{"formula": "P", "sg": "Cmce, no. 64", "case": "orthorhombic black phosphorus, a < c < b setting, relaxed uniaxial [100] tension", "xc": "r2SCAN+rVV10", "remark": "this method missed its lab check; in r2SCAN+rVV10 an instability sets in before the peak", "ideal tensile strength (first peak of the true stress) [GPa]": 20.0, "ratio of the ideal strength to the Young's modulus": 0.111}
{"formula": "TaN", "sg": "P-62m, no. 189", "case": "B in an interstitial position, kick-out configuration with B on the N site, in equilibrium with 1 bar B₂H₆ and 1 bar H₂, provided no compound precipitates", "xc": "r2SCAN+rVV10 on rescaled r2SCAN geometries", "remark": "not checked against measurements", "log10 of the solubility in B atoms per host atom (100 °C)": -38.8, "log10 of the solubility in B atoms per host atom (400 °C)": -19.1, "log10 of the solubility in B atoms per host atom (800 °C)": -9.8}
{"formula": "normal spinel Al₂MgO₄", "case": "Mg-site Zr", "xc": "HSE", "distance from the Zr atom to its nearest neighbour, O (charge +2) [Å]": 1.94, "displacement of the Zr atom from the lattice site (charge +2) [Å]": 0.00, "distance from the Zr atom to its nearest neighbour, O (charge +1) [Å]": 2.02, "displacement of the Zr atom from the lattice site (charge +1) [Å]": 0.04, "distance from the Zr atom to its nearest neighbour, O (charge 0) [Å]": 2.05, "displacement of the Zr atom from the lattice site (charge 0) [Å]": 0.16}
{"formula": "quartz-type GeO₂", "case": "Ge-site Y paired with O-site F, ground-state configuration in each charge state", "xc": "DD-r2SCAN", "remark": "not checked against measurements", "relaxation volume (charge +1, Fermi level at the valence band top) [Å³]": 12.6, "relaxation volume (charge +1, Fermi level at the conduction band bottom) [Å³]": 20.2}
{"formula": "wurtzite GaN", "sg": "P63mc", "case": "As on N's site next to interstitial N, net spin 1 μB at charge 0 and 0 μB at charge -1", "xc": "HISS", "remark": "the pair isn't bound at some charges", "mass-weighted displacement ΔQ between the charge states (0/-1) [amu^½ Å]": 2.44, "largest displacement of an atom between the charge states (0/-1) [Å]": 0.21}
{"formula": "a-HfO₂ on a-In₃GaZn₂O₈", "case": "Hf atom (bonded to 5 O at 2.01 to 2.13 Å; 2.3 Å from the defect's centre; 1.0 Å into the amorphous HfO2 from the interface) at an O vacancy (charge 0; 0.4 Å into the amorphous HfO2 from the interface) in a stack", "xc": "HSE06 ΔSCF", "remark": "atoms' shifts narrowly missed their lab check; one small model of the interface; the frozen core made Hf's shifts 21% too large in test molecules", "core-level Hf 4f binding-energy shift (relative to the mean line inside the amorphous HfO2 without the defect) [eV]": 0.13}
{"formula": "amorphous In-Ga-Zn-O (In:Ga:Zn = 3:2:1)", "case": "In atom (bonded to 6 O at 2.05 to 2.40 Å), pristine structure from quench run 4", "xc": "r2SCAN with semicore states", "remark": "such values missed their lab check, which had only other elements; a learned potential made the glass", "quadrupole coupling C_Q of ¹¹⁵In [MHz]": -248}
{"formula": "Ge–Si bond cleavage in GeH₂(SiH₃)-SiH₃ (a cluster model of SiGe) by F⁻ in aqueous solution", "case": "2 extra explicit H2O, [etchant] = 1 M, direct route, no adduct", "xc": "r2SCAN-D4/SMD//B3LYP-D4", "remark": "this method missed its lab check; the change with temperature is unreliable; ωB97M-V's barriers for Ge and SiGe are far above those from measured etch rates", "log10 of the Eyring rate per bond in s⁻¹ (80 °C, 1 mol/L of etchant)": -11.9}
{"formula": "[Ga(NH₂OH)₃(H₂O)₃]³⁺(aq)", "case": "octahedral, singlet, ligand bound by 3 O on N, protonated at amine N ×3; ligand, in any protonation state: hydroxylamine", "xc": "ωB97M-V/SMD//B3LYP-D4 with no outer waters", "intrinsic atomic orbital charge on Ga [e]": 1.31, "mean intrinsic atomic orbital charge per NH2OH ligand [e]": 0.33, "mean intrinsic atomic orbital charge per water ligand [e]": 0.24, "intrinsic atomic orbital charge on the most positive H [e]": 0.452}
{"formula": "H in place of one Si atom in the top plane of the Ru/Si-terminated CsCl-type RuSi(110) surface", "case": "H sits at the side of the vacancy, whose formation is included", "xc": "rev-vdW-DF2", "height of H above the clean surface's top atoms [Å]": 0.56, "displacement of H from the lattice site [Å]": 1.48, "distance from H to the nearest Ru [Å]": 1.81, "Bader charge of H [e]": -0.21, "largest displacement of a host atom [Å]": 0.13}
{"formula": "NH₂/NH-terminated β-Si₃N₄(0001) (6.0 NH₂ nm⁻², 6.0 NH nm⁻²)", "case": "band of the bend of NH bonded to two Si (the 3rd highest in wavenumber of 3 such; one mode per cell) at the reacting site after the step N-H* + SiMe3Cl → N-SiMe2Cl* + CH4, cell area 1.5 nm²", "xc": "HSE06-D3(BJ)", "remark": "not checked against measurements; the product may have lower forms", "infrared intensity (per cell, field normal to the surface) [km/mol]": 0.0}
{"formula": "amorphous In-Ga-Zn-O (In:Ga:Zn = 2:1:1)", "case": "O atom (bonded to 4 In; 3.45 Å from the defect) at an O vacancy (charge 0; the missing O was bonded to 1 In, 2 Ga and 1 Zn; nearest metals Ga at 1.6 Å, Ga at 1.6 Å, In at 2.2 Å, Zn at 2.4 Å and In at 3.7 Å)", "xc": "r²SCAN", "remark": "such values missed their lab check; a learned potential made the glass; the sign means little, as η is near 1", "quadrupole coupling C_Q of ¹⁷O [MHz]": -2.91, "field-gradient asymmetry η": 1}
{"formula": "Si:MgZnO₂ (Pmc2₁) at [Si] = 6.6×10²⁰ cm⁻³, i.e. 3.12% of the Zn sites", "case": "ordered alloy, periodically repeated neutral dopants, lattice constants fixed at the undoped r2SCAN values, no SOC", "xc": "r²SCAN", "remark": "not checked against measurements", "Fermi level above the conduction band edge [eV]": 1.100}
{"formula": "amorphous Ga-Zn-O with Ga:Zn = 2:1", "case": "O atom (bonded to 3 Ga; 2.80 Å from the defect) at an O vacancy (charge 0; the missing O was bonded to 2 Ga and 1 Zn; nearest metals Ga at 1.4 Å, Ga at 1.5 Å, Zn at 2.1 Å, Zn at 3.1 Å and Ga at 3.1 Å)", "xc": "r²SCAN", "remark": "such values missed their lab check; a learned potential made the glass", "quadrupole coupling C_Q of ¹⁷O [MHz]": 5.63, "field-gradient asymmetry η": 0.33}
{"formula": "gaseous Nb(tBu)F4⁺", "case": "doublet, cation of: (tert-butyl)tetrafluoroniobium", "xc": "ωB97X-D3(BJ)", "remark": "the ion is at best metastable", "largest F-Nb-F angle [degrees]": 119}
{"formula": "AlN(10-10), with one NH2 on each top Al and one H on each top N", "case": "reaction N-AlMeCl* + NH2 → N-AlCl(NH2)* + Me (ligand's substitution by a radical; following N-H* + AlMe2Cl → N-AlMeCl* + CH4; the grafted Al is bonded to one N and one NH2 of the surface), 0.93 nm² cell", "xc": "r2SCAN+rVV10", "change in the cell's outward dipole (after the step, with any gaseous product gone, from the surface before the step) [e Å]": -0.03}
{"formula": "ordered Mg₀.₅Zn₀.₅Se", "sg": "P-4m2, no. 115", "case": "Zn-site Ta, chemically ordered alloy", "xc": "r2SCAN+rVV10", "Bader charge of the Ta atom (defect charge +3) [e]": 1.94, "Bader charge of the Ta atom (defect charge +2) [e]": 1.75, "Bader charge of the Ta atom (defect charge +1) [e]": 1.51, "Bader charge of the Ta atom (defect charge 0) [e]": 1.20, "Bader charge of the Ta atom (defect charge -1) [e]": 1.31}
{"formula": "dissociation of adsorbed CH₃CH₂CHCH₂ into adsorbed CH₃CHCHCH₂ and H on Rh(100)", "xc": "harmonic transition-state theory on r2SCAN+rVV10//rev-vdW-DF2", "remark": "the same calculation in rev-vdW-DF2 missed its lab check on barriers", "log10 of the forward rate constant in s⁻¹ (200 °C)": 12.1, "log10 of the forward rate constant in s⁻¹ (300 °C)": 12.2, "log10 of the forward rate constant in s⁻¹ (400 °C)": 12.3, "log10 of the backward rate constant in s⁻¹ (300 °C, per site at unit coverages)": 5.9, "log10 of the reaction probability per collision from the gas (300 °C)": 0.0}
{"formula": "C₂H₄ on hydroxylated m-HfO₂(-111) (2.3 terminal OH, 2.3 bridging OH, 2.3 H₂O per nm²)", "case": "adsorbed as the whole molecule, 0.76 per square nanometre", "xc": "r2SCAN+rVV10", "net Bader charge on the adsorbate [e]": 0.02, "vacuum level shift on adsorption [eV]": -0.10}
{"formula": "GaP", "case": "Ga-site vacancy, total magnetic moment 1 μB for q = -2 and 0 μB for q = -3", "xc": "HSE", "remark": "such values missed their lab check", "relaxation energy (charge -2, from the geometry of charge -3) [eV]": 0.22, "Huang Rhys factor (charge -2, from the geometry of charge -3)": 13, "effective phonon energy (charge -2, along the -2/-3 configuration coordinate) [meV]": 16, "relaxation energy (charge -3, from the geometry of charge -2) [eV]": 0.29, "Huang Rhys factor (charge -3, from the geometry of charge -2)": 16, "effective phonon energy (charge -3, along the -2/-3 configuration coordinate) [meV]": 18}
{"formula": "interfacial C in the Rh(111)/Si₃N₄(0001) coincidence interface (beta polymorph of Si₃N₄)", "case": "1 solute per 1.56 nm², 25:3 surface unit cell match, twist angle 30°, Si₃N₄ strain 2% and 2%", "xc": "r²SCAN", "remark": "this method missed its lab check; an idealized interface, with no sites tried inside the Si3N4; the host has moments that may be an artifact; the fracture surfaces are metastable; includes a transfer of charge that parted faces wouldn't have", "Rice-Wang change in the work of separation per solute atom (negative if embrittling) (solute on the Si3N4 fracture surface) [eV]": 1.18, "change in the work of separation per area (solute on the Si3N4 fracture surface) [J/m²]": 0.12}
{"formula": "BN", "sg": "F-43m", "case": "C on B's site next to O on N's site, charge 0, C3v symmetry, atom: the defect's C, with 3 N as neighbours", "xc": "r²SCAN", "single-atom (Einstein) wavenumber (stiffest axis, with all other atoms held) [cm-1]": 1021, "single-atom (Einstein) wavenumber (middle axis, with all other atoms held) [cm-1]": 1017, "single-atom (Einstein) wavenumber (softest axis, with all other atoms held) [cm-1]": 508, "single-atom (Einstein) wavenumber (stiffest axis, with all other atoms held, 96-site cell, one k-point) [cm-1]": 1036}
{"formula": "amorphous In-Ga-O with In:Ga = 1:2", "case": "O atom (bonded to 2 In and 2 Ga; 2.97 Å from the defect) at an O vacancy holding one H (charge -1; as H on metal; the missing O was bonded to 3 Ga; nearest metals Ga at 1.9 Å, Ga at 2.1 Å, Ga at 2.4 Å, Ga at 2.7 Å and Ga at 3.4 Å)", "xc": "HSE06 on r2SCAN geometries", "remark": "such values missed their lab check; a learned potential made the glass; it may ionize in a larger cell; metals trap two of the electrons, and in HSE06 such forms are almost never as stable as charge +1", "quadrupole coupling C_Q of ¹⁷O [MHz]": 3.28}
{"formula": "ordered Hf₀.₅Zr₀.₅O₂", "sg": "Pc, no. 7", "case": "O-site N, O site, 2 Hf + 2 Zr neighbours at a mean 2.19 Å, net moment 1 μB at charge +4 and 0 μB at charge +3", "xc": "HISS", "remark": "it has rearranged away from the named sites; one charge is never the lowest (negative U); such barriers missed their lab check, and real ones can be far lower", "classical capture barrier from the configuration-coordinate curves (electron capture at charge +4) [eV]": 1.93, "Marcus capture barrier (electron capture at charge +4) [eV]": 1.71}
{"formula": "amorphous Ga-Zn-O with Ga:Zn = 1:2", "case": "Ga atom (bonded to 4 O; 3.73 Å from the defect) at an O vacancy holding one H (charge +1; as H on metal; the missing O was bonded to 1 Ga and 2 Zn; nearest metals Ga at 1.8 Å, Zn at 1.9 Å, Zn at 2.6 Å, Zn at 3.4 Å and Ga at 3.4 Å)", "xc": "r²SCAN", "remark": "not checked against measurements; a learned potential made the glass; without the cell's charged background, about 0.2 eV higher per unit of positive charge; with the core hole its sign may differ", "initial-state Ga 1s binding-energy shift (relative to its element's mean in the defect-free film) [eV]": 0.08, "initial-state Ga 1s binding-energy shift (relative to the same atom without the defect) [eV]": 0.09}
{"formula": "silanol-terminated alpha-quartz SiO₂ (0001) surface, 9.7 OH nm⁻², all geminal", "case": "etch step (*O)2Si(OH)2 + HF(g) + MeOH(g) → (*O)2SiF(OH) + CH3OH(g) + H2O(g) (HF replacing OH, with MeOH as the proton's relay), 1.44 nm² surface cell", "xc": "ωB97M-V//r2SCAN+rVV10 with a CCSD(T) cluster correction", "remark": "not checked against measurements", "co-adsorption energy of both molecules before reaction (negative if bound) [eV]": -0.93, "reaction energy (from the separated reactants to the separated products) [eV]": -0.01, "reaction energy (from the separated reactants to the adsorbed products, before desorption) [eV]": -0.91, "desorption energy of both gaseous products [eV]": 0.90}
{"formula": "rutile SnO₂", "case": "Sn-site Pt, neutral charge state", "xc": "PBEsol (partly with r2SCAN force constants) + T-matrix", "remark": "not checked against measurements", "lowest resonant phonon-scattering frequency (sharp or broad, from the scattering phase shifts) [THz]": 4.0}
{"formula": "amorphous In-Ga-O with In:Ga = 3:1", "case": "O atom (bonded to 4 In; 1.86 Å from the defect) at an O vacancy (charge +2; the missing O was bonded to 3 In and 1 Ga; nearest metals In at 2.0 Å, In at 2.0 Å, Ga at 2.2 Å, In at 2.6 Å and Ga at 3.7 Å)", "xc": "HSE06 on r2SCAN geometries", "remark": "such values missed their lab check; a learned potential made the glass", "quadrupole coupling C_Q of ¹⁷O [MHz]": 2.33}
{"formula": "Sn diffusion along the Σ11 (113)[1-10] symmetric tilt grain boundary in fcc Ir", "xc": "GGA-PBEsol", "remark": "the same calculation in r2SCAN missed its lab check", "segregation energy from its most stable site in bulk Ir (negative if bound) [eV]": -0.47}
{"formula": "amorphous In-Ga-Zn-O (In:Ga:Zn = 10:1:1)", "case": "12 O atoms (those within 4 Å of the defect) at interstitial H (charge -1; as H on metal; nearest metals Zn at 1.9 Å, Ga at 2.0 Å, In at 2.1 Å, In at 3.1 Å and In at 3.1 Å)", "xc": "r²SCAN", "remark": "not checked against measurements; a learned potential made the glass; usually not the lowest form at this charge; without the cell's charged background, about 0.2 eV higher per unit of positive charge", "mean initial-state O 1s binding-energy shift (relative to the same atoms without the defect) [eV]": -0.10}
{"formula": "amorphous In-Ga-Zn-O (In:Ga:Zn = 1:2:1)", "case": "O atom (bonded to 2 Ga and 1 Zn at 1.83 to 1.90 Å), pristine structure from quench run 7", "xc": "LAK on r2SCAN geometries", "remark": "such values missed their lab check; a learned potential made the glass", "quadrupole coupling C_Q of ¹⁷O [MHz]": 5.52}
{"formula": "amorphous Si2N2O with 1.7 NH2, 3.4 OH and 3.4 NH per nm²", "case": "C atom (bonded to 3 H and In; one of 3 alike) of intact adsorbed InMe3, coverage 0.85 per nm²", "xc": "PBEsol ΔSCF on r2SCAN+rVV10 geometries", "remark": "its lab check passed, but had no case like this; one small patch, and a learned potential made the glass; the surface is metastable, as it has a lower form", "core-level C 1s binding energy (from the vacuum level of the adsorbate-free surface, calibrated to one measured line) [eV]": 288.25}